{"compound": "Si(100)-2×1 with the dangling bond of every dimer atom saturated by one F", "system": "etch step (*Si)2(*SiF)Si• + SF4(g) → (*Si)2(*SiF)SiF + SF3(g) (the dangling bond taking F from SF4), in-plane cell area of 1.18 nm²", "method": "HSE06-D3(BJ)//r²SCAN+rVV10 with a ωB97M-V cluster correction", "remark": "not checked against measurements", "energy change on adsorption of the intact reactant (negative if bound) [eV]": -0.11, "adsorbed product complex energy with respect to the isolated reactants [eV]": -1.75}
{"compound": "clean (10-10) surface of GaN strained in-plane by −1.5%", "system": "reaction Ga(CH3)3(g) → Ga(CH3)2* + CH3* (dissociative adsorption; Ga(CH3)2 goes to the N atom and CH3 to the Ga atom) at two bonded surface atoms (bare Ga and bare N), surface supercell of 1.28 nm²", "method": "r²SCAN+rVV10", "remark": "not checked against measurements", "energy of adsorption before reaction, with negative values for bound states [eV]": -1.75, "reaction energy from separated reactants to product [eV]": -2.63}
{"compound": "low-cristobalite SiO2(101) with 4.9 single silanol groups per square nanometre", "system": "reaction O-Co(C5H5)* + H2O2 → O-Co(OOH)* + CpH (co-reactant's ligand exchange; following O-H* + CoCp2 → O-Co(C5H5)* + CpH; the grafted Co is bonded to one O and one OH of the surface), surface supercell of 1.63 nm²", "method": "HSE06-D3(BJ)//r²SCAN+rVV10", "remark": "not checked against measurements; the reference surface isn't in its lowest form; the reference surface relaxed to a lower form; the surface rearranged as it relaxed", "energy of adsorption before reaction, with negative values for bound states [eV]": -0.50, "energy change on going from the separated reactants to the separated products [eV]": 0.48, "product-complex energy relative to the separated reactants (products adsorbed, not yet desorbed) [eV]": -0.35, "energy cost of desorbing the gaseous product from the surface [eV]": 0.83}
{"compound": "H-covered Ge(001)-2×1", "system": "reaction SiHCl3(g) + H* → SiHCl2* + HCl(g) (exchange with a surface group; the two bonds swap partners) at a surface Ge atom, surface supercell of 2.56 nm²", "method": "RPBE//r²SCAN+rVV10", "remark": "not checked against measurements", "energy of adsorption before reaction, with negative values for bound states [eV]": 0.41, "energy change on going from the separated reactants to the separated products [eV]": 0.76, "product-complex energy relative to the separated reactants (products adsorbed, not yet desorbed) [eV]": 1.06, "energy cost of desorbing the gaseous product from the surface [eV]": -0.29}
{"compound": "α-AlF3(01-12) with an added AlF3 monomer", "system": "ligand transfer F* + Al(CH3)3 → CH3* + AlF(CH3)2, which hands CH3 to the added Al atom (originally bonded to 5 F; already with 2 CH3 in place of as many F), cell area 1.92 nm²", "method": "RPBE//r²SCAN+rVV10", "remark": "not checked against measurements", "energy of adsorption before the reaction step (negative if bound) [eV]": -0.60, "E_rxn for the most stable form of the surface found, isolated reactants to isolated products [eV]": 0.78}
{"compound": "NH2/NH-terminated β-Si3N4(10-10) (4.5 NH2/nm², 4.5 NH/nm²)", "system": "etch step (*N)3Si(OH) + H2O(g) → (*N)2Si(OH)2 + *NH (H2O breaking the Si-N back bond, with a neighbouring group of the surface as the proton's relay), in-plane cell area of 1.32 nm²", "method": "HSE06-D3(BJ)//r²SCAN+rVV10 with a CCSD(T) cluster correction", "remark": "not checked against measurements", "energy change on adsorption of the intact reactant (negative if bound) [eV]": -0.58, "product energy relative to the separated reactants [eV]": -0.14}
{"compound": "5-fold site on the GaF3(01-12) surface", "system": "ligand transfer F* + Al(C2H5)3 → C2H5* + AlF(C2H5)2, which hands C2H5 to a top Ga atom (originally bonded to 5 F), cell area 2.01 nm²", "method": "RPBE//r²SCAN+rVV10", "remark": "not checked against measurements", "energy of adsorption before the reaction step (negative if bound) [eV]": -1.15, "energy change of reaction, separated reactants to products after desorption [eV]": -0.46, "final-state energy before desorption, relative to the separated reactants [eV]": -0.59, "desorption energy of the gaseous reaction product [eV]": 0.13, "E_rxn for the most stable form of the surface found, isolated reactants to isolated products [eV]": -0.41}
{"compound": "S-deficient monolayer MoS2 lacking one in 16 of the top-layer S atoms", "system": "etch step CF3I(g) → I and CF3, at the surface (CF3I breaking its C-I bond), in-plane cell area of 1.40 nm²", "method": "rev-vdW-DF2//r²SCAN+rVV10", "remark": "not checked against measurements", "energy change on adsorption of the intact reactant (negative if bound) [eV]": -0.36, "product energy relative to the separated reactants [eV]": -0.22}
{"compound": "hydroxylated h-La2O3(0001) with 10.0 OH/nm²", "system": "reaction O-H* + Ta(NMe2)5 → O-Ta(NMe2)4* + HNMe2 (first ligand exchange), surface supercell of 1.20 nm²", "method": "RPBE//r²SCAN+rVV10", "remark": "not checked against measurements", "energy of adsorption before reaction, with negative values for bound states [eV]": 1.51, "energy change on going from the separated reactants to the separated products [eV]": -0.14, "reaction energy at the most stable site found, from separated reactants to separated products [eV]": 0.18, "product-complex energy relative to the separated reactants (products adsorbed, not yet desorbed) [eV]": 0.97, "energy cost of desorbing the gaseous product from the surface [eV]": -1.11}
{"compound": "otherwise clean InN(10-10) surface", "system": "reaction Ga(C2H5)3(g) + NH2* → NH(Ga(C2H5)2)* + C2H6(g) (exchange with a surface group; the two bonds swap partners) at a surface In atom, neighbouring N site occupied by H, cell area 1.61 nm²", "method": "HSE06-D3(BJ)//r²SCAN+rVV10", "remark": "not checked against measurements; the surface rearranged as it relaxed", "energy of adsorption before reaction, with negative values for bound states [eV]": -2.03}
{"compound": "3C-SiC(001) 2×1 covered by H", "system": "reaction Al(CH3)3(g) + H* → Al(CH3)2* + CH4(g) (exchange with a surface group; the two bonds swap partners) at a surface Si atom, surface supercell of 1.52 nm²", "method": "RPBE//r²SCAN+rVV10", "remark": "not checked against measurements", "energy of adsorption before reaction, with negative values for bound states [eV]": 0.27, "energy change on going from the separated reactants to the separated products [eV]": -0.12, "product-complex energy relative to the separated reactants (products adsorbed, not yet desorbed) [eV]": -0.02, "energy cost of desorbing the gaseous product from the surface [eV]": -0.10}
{"compound": "amorphous Si2N2O terminated with 1.7 NH2, 3.4 OH and 3.4 NH groups per nm²", "system": "etch step (*N)(*O)2Si(OH) + H2O(g) → (*O)2Si(OH)2 + *NH (H2O breaking the Si-N back bond), Si site with initial Si-O bond lengths of 1.62, 1.63 and 1.63 Å and Si-N of 1.71 Å, cleavage of the 1.71 Å bond, 1.18 nm² surface cell", "method": "rev-vdW-DF2//r²SCAN+rVV10", "remark": "not checked against measurements; one patch of a glass that a learned potential made; one site of one small amorphous model; the surface is metastable, as it has a lower form", "energy change on adsorption of the intact reactant (negative if bound) [eV]": -0.94, "energy of reaction from isolated reactants to product at the most favorable site sampled [eV]": -0.27}
{"compound": "bare NiO(100)", "system": "ligand transfer O* + Hacac → O-H* + acac*, which hands acac to a top Ni atom (originally bonded to 5 O), 1.38 nm² cell", "method": "r²SCAN+rVV10", "remark": "not checked against measurements", "energy of adsorption before the reaction step (negative if bound) [eV]": -1.29, "reaction energy relative to the separated reactants [eV]": -1.41}
{"compound": "clean β2(2×4)-reconstructed InAs(001)", "system": "reaction Ga(CH3)3(g) → Ga(CH3)2* + CH3* (dissociative adsorption) at the two atoms of one dimer (bare As and bare As), upper dimer, 2.96 nm² supercell", "method": "HSE06-D3(BJ)//r²SCAN+rVV10", "remark": "not checked against measurements", "energy of adsorption before reaction, with negative values for bound states [eV]": -0.84, "reaction energy from separated reactants to product [eV]": -1.52}
{"compound": "hydroxylated monoclinic HfO2(-111) surface with terminal and bridging OH densities of 2.3 and 2.3 nm⁻², respectively", "system": "reaction O-AlMeCl* + H2O → O-AlCl(OH)* + CH4 (co-reactant's ligand exchange; following O-H* + AlMe2Cl → O-AlMeCl* + CH4; the grafted Al is bonded to one O and one OH of the surface), surface supercell of 1.31 nm²", "method": "HSE06-D3(BJ)//r²SCAN+rVV10", "remark": "not checked against measurements", "energy of adsorption before reaction, with negative values for bound states [eV]": -1.36, "energy change on going from the separated reactants to the separated products [eV]": -1.31, "reaction energy at the most stable site found, from separated reactants to separated products [eV]": -1.72, "product-complex energy relative to the separated reactants (products adsorbed, not yet desorbed) [eV]": -1.64, "energy cost of desorbing the gaseous product from the surface [eV]": 0.32}
{"compound": "hydroxylated α-Al2O3(0001), with 15.3 bridging OH per nm²", "system": "reaction O-Al(iBu)2* + H2O → O-Al(iBu)(OH)* + isobutane (co-reactant's ligand exchange; following O-H* + Al(iBu)3 → O-Al(iBu)2* + isobutane; the grafted Al is bonded to one O and one OH of the surface), simulation cell of area 1.37 nm²", "method": "rev-vdW-DF2//r²SCAN+rVV10", "remark": "not checked against measurements", "energy change on reactant adsorption (adsorbed minus separated) [eV]": -0.68, "final-state energy with the by-product desorbed, referenced to the isolated reactants [eV]": -1.69, "reaction energy ΔE from non-interacting reactants to adsorbed products, desorption not included [eV]": -2.08, "ΔE for desorption of the volatile product [eV]": 0.39}
{"compound": "single-layer WS2", "system": "etch step O3(g) → O (on 1 S) + O2 (near the surface, with no covalent bond to it) (O3 breaking its O-O bond), cell area 1.39 nm²", "method": "RPBE//r²SCAN+rVV10", "remark": "not checked against measurements", "energy of adsorption before the reaction step (negative if bound) [eV]": 0.10}
{"compound": "CuCl(110) slab", "system": "ligand transfer Cl* + SiI(CH3)3 → I* + SiCl(CH3)3, which hands I to a top Cu atom (originally bonded to 3 Cl), cell area 1.60 nm²", "method": "HSE06-D3(BJ)//r²SCAN+rVV10", "remark": "not checked against measurements; the whole slab distorted, so it may not be the real surface", "energy of adsorption before the reaction step (negative if bound) [eV]": -0.96, "energy change of reaction, separated reactants to products after desorption [eV]": -0.64, "final-state energy before desorption, relative to the separated reactants [eV]": -0.68, "desorption energy of the gaseous reaction product [eV]": 0.03, "E_rxn for the most stable form of the surface found, isolated reactants to isolated products [eV]": -0.76}
{"compound": "bare MgO(100) surface", "system": "ligand transfer O* + BF3 → O-BF2* + F*, which hands F to a top Mg atom (originally bonded to 5 O), cell area 1.41 nm²", "method": "r²SCAN+rVV10", "remark": "not checked against measurements", "energy of adsorption before the reaction step (negative if bound) [eV]": -2.31, "reaction energy relative to the separated reactants [eV]": -0.04}
{"compound": "Si0.5Ge0.5(100)-(2×1), with one F on each dimer atom", "system": "etch step F2(g) → F (on a further Ge) + F (on its neighbour Ge and a further Ge), with the surface's Ge-Ge parted (the first reaction of F2 near the Si-Ge back bond of (*Ge)2SiF2; once the site has reacted with 1 F2), near the site: one Ge atom starts bonded to Si at 2.37, Ge at 2.43, Ge at 2.44, Ge at 2.44 Å, 1.22 nm² cell", "method": "HSE06-D3(BJ)//r²SCAN+rVV10", "remark": "not checked against measurements; one random arrangement of the alloy", "energy of adsorption before the reaction step (negative if bound) [eV]": -0.04, "reaction energy relative to the separated reactants [eV]": -4.28}
{"compound": "amorphous InGaZnO4 with 6.9 OH per nm²", "system": "reaction O-ZnMe* + H2O → O-Zn(OH)* + CH4 (co-reactant's ligand exchange; following O-H* + ZnMe2 → O-ZnMe* + CH4; the grafted Zn is bonded to two O of the surface), 1.16 nm² cell", "method": "r²SCAN+rVV10", "remark": "not checked against measurements; one patch of a glass that a learned potential made", "energy change on reactant adsorption (adsorbed minus separated) [eV]": -1.05, "final-state energy with the by-product desorbed, referenced to the isolated reactants [eV]": -0.38, "reaction energy from separated reactants to separated products at the most favorable site found [eV]": -0.86, "reaction energy ΔE from non-interacting reactants to adsorbed products, desorption not included [eV]": -0.72, "ΔE for desorption of the volatile product [eV]": 0.33}
{"compound": "HfF4(100) slab", "system": "ligand transfer F* + CCl4 → Cl* + CFCl3, which hands Cl to a top Hf atom (originally bonded to 6 F), cell area 1.52 nm²", "method": "r²SCAN+rVV10", "remark": "not checked against measurements", "energy of adsorption before the reaction step (negative if bound) [eV]": -0.48, "energy change of reaction, separated reactants to products after desorption [eV]": -0.02, "final-state energy before desorption, relative to the separated reactants [eV]": -0.22, "desorption energy of the gaseous reaction product [eV]": 0.20}
{"compound": "otherwise H-saturated diamond(001)-2×1 slab", "system": "reaction NH3(g) → NH2* + H* (dissociative adsorption) at the two atoms of one dimer (bare C and bare C), surface supercell of 1.01 nm²", "method": "rev-vdW-DF2//r²SCAN+rVV10", "remark": "not checked against measurements", "energy of adsorption before reaction, with negative values for bound states [eV]": -0.21, "reaction energy from separated reactants to product [eV]": -2.70}
{"compound": "H-covered Ge(001)-2×1", "system": "reaction GaCH3(g) + H* → GaH(CH3)* (insertion in a surface bond) at a surface Sn atom next to Ge, surface supercell of 2.56 nm²", "method": "HSE06-D3(BJ)//r²SCAN+rVV10", "remark": "not checked against measurements", "energy of adsorption before reaction, with negative values for bound states [eV]": -0.59, "reaction energy from separated reactants to product [eV]": -1.68}